DFT results

| formula | system | theory | mixing enthalpy ΔH_mix with respect to SnGeSe4 and SnGeTe4 in the same 2D structure [meV/atom] |
|---|---|---|---|
| SnGeTe3Se | sheet | MACE-MPA-0 (machine-learned potential) | 11.82 |